{"compound": "amorphous SiO2 film surface with an areal OH density of 4.1/nm²", "system": "reaction O-H* + WF6 → O-WF5* + HF at a full inhibitor layer of acetic acid (bound by AcOH + OH* → C2H3O2* + H2O; 3.4 per nm²), 1.45 nm² cell, gas at 10 Pa", "method": "transition-state theory on HSE06-D3(BJ)//r²SCAN+rVV10", "remark": "not checked against measurements; one patch of a glass that a learned potential made; the slab has a lower form; with estimated vibrations", "log10 of the rate constant of the reaction from the adsorbed state in s⁻¹ (400 °C)": -4.7}